monoclinic rhodium copper telluride RhCuTe4 (space group P2/m), ε_[100] = -1.6%, uniaxial by SevenNet-l3i5 (machine-learned potential) -> volume per atom 25.1 Å³/atom